Computed values

Calculations on InNaAs [#12] with MACE-MPA-0 (machine-learned potential) yield a G_VRH of 10.63 GPa, a Young's modulus E in the Hill approximation of 28.20 GPa, a νH of 0.326, a longitudinal acoustic velocity (polycrystalline average) of 3.125 km/s, an isotropic aggregate VS of 1.589 km/s and a θD from elastic constants of 174.7 K.